ordered W0.75Mo0.25STe [No. 156], -2% isotropic strain within the (0001) plane by DFT (PBE) (remark: doubtful: the gap is so narrow that the bands may be crossed or inverted) -> calculated band gap 0.04 eV
HfRuPdSi2 [No. 119], at the lattice parameters of HfRuNiSi2 by rSCAN -> calculated band gap 0.00 eV
ordered Cd0.5Zn0.5SnO3 [No. 146], sheared by +1.12% between the [1-100] and [0001] axes by HSE06@PBE -> calculated band gap 2.98 eV
Mg2CdZn3O6 [No. 146], +2.4% strain applied along the [0001] axis by TPSS -> calculated band gap 1.26 eV